Computed values

crystal  case  theory  remark  BE(F 1s) relative to E_vac of the surface prior to adsorption (single-line experimental calibration) [eV]
surface-hydroxylated m-ZrO2(-111) (4.5 OH_br/nm²)  F atom (bonded to N; one of 3 alike) of intact adsorbed NF3, surface concentration Γ = 0.75 nm⁻²  HSE06 ΔSCF on r²SCAN+rVV10 geometries  its lab check passed, but had no case like this; at best metastable, as a reacted form is lower; less sure, as electrons probably drifted into a level that the hole pulls down  693.56
amorphous HfO2 bearing 6.7 OH groups per square nanometer  F atom (bonded to Si; accepting an H bond from O) of intact adsorbed SiF2, surface concentration Γ = 0.84 nm⁻²  HSE06 ΔSCF on r²SCAN+rVV10 geometries  its lab check passed, but had no case like this; one small patch, and a learned potential made the glass  690.28
bare AlN(10-10)  F atom (in F4Mo; bonded to Mo, and to Al of the surface; F-Mo 2.17 Å, F-surface Al 1.79 Å; one of 2 alike) of reacted MoF6 (split into F4Mo (on Al and N) and 2 × F (on Al)), coverage 1.08 per nm²  PBEsol ΔSCF on r²SCAN+rVV10 geometries  its lab check passed, but had no case like this; other products may be lower; less sure, as electrons probably drifted into a level that the hole pulls down  690.66
F–Si(100)(2×1) with one Si–F bond per dimer atom  F atom (bonded to Si of the surface; one of 3 alike) of reacted ClF3 (split into Cl (on Si) and 3 × F (on Si)), surface concentration Γ = 0.85 nm⁻²  r²SCAN ΔSCF on r²SCAN+rVV10 geometries  other products may be lower  692.34
bare β-Si3N4 (0001) surface  F atom (in BF2; bonded to B) of reacted BF3 (split into BF2 (on N and Si) and F (on Si)), surface concentration Γ = 0.67 nm⁻²  PBEsol ΔSCF on r²SCAN+rVV10 geometries  its lab check passed, but had no case like this; the surface is metastable, as it has a lower form; other products may be lower  693.71